Computed values

| formula | symmetry | method | result |
|---|---|---|---|
| Mn2PtAu4 | C2/m | r2SCAN meta-GGA | minimum Mn–Pt interatomic distance 2.75 angstrom; shortest Au–Au bond length 2.78 angstrom; minimum Mn–Au interatomic distance 2.82 angstrom |
| monoclinic Nb3Mn8Zn intermetallic | #8 | r2SCAN meta-GGA | modulus of elasticity in shear 81.7 GPa; modulus of elasticity 187 GPa; Poisson's ratio 0.15; mass density 7.54 g cm⁻³; hydrostatic bulk modulus 87.7 GPa; universal anisotropy 0.13 |
| BaPtCuZn | R3m | r2SCAN meta-GGA | plasma frequency 4.17 eV; Fermi-surface rms average of vF 6.12 ×10⁵ m/s; product of electrical resistivity ρ and carrier mean free path λ 19.8 ×10⁻¹⁶ Ω m²; minimum plasma energy ħω_p 2.33 eV; maximum plasma energy ħω_p 4.83 eV; resistivity × MFP along the best axis 15.8 ×10⁻¹⁶ Ω m² |
| orthorhombic MgAlH5 (magnesium aluminum hydride) | #20 | r2SCAN meta-GGA | ΔE_hull 9 meV/atom; E_coh 2.57 eV per atom; mass density 1.50 g cm⁻³ |
| M-Nb2O5 | I4/mmm | r2SCAN meta-GGA | average net Bader charge per Nb atom 2.87 e; average net Bader charge per O atom -1.15 e |
| Ce5C2Br9 | Pnma | r²SCAN+U | shortest C–C bond length 1.46 angstrom; minimum Ce–C interatomic distance 2.28 angstrom; minimum Ce–Br interatomic distance 2.90 angstrom |
| orthorhombic NaYb(CO3)F2 | #62 | HSE06 hybrid DFT | calculated VBM–CBM gap 4.22 eV |
| hexagonal LaNiPdGa intermetallic | #187 | r2SCAN meta-GGA | calculated VBM–CBM gap 0.00 eV |
| monoclinic C10H19N2O4P | #4 | r²SCAN+rVV10 | calculated direct band gap 5.22 eV |
| tetragonal La2ScAgO (lanthanum scandium silver oxide) | #123 | r2SCAN meta-GGA | saturation magnetic polarisation Js 0.077 T; spin polarization at the Fermi level 23 % |
| hexagonal Sc4GeC2Bi | #187 | r2SCAN meta-GGA | width of the hyperbolic frequency range 0.24 eV; interband ε2 averaged over 800–2500 nm 15 |
| monoclinic Yb2MgReO6 (ytterbium magnesium rhenium oxide) | #14 | r2SCAN meta-GGA | magnetic moment at the Yb site -0.62 μB; magnetic moment at the Re site 1.08 μB |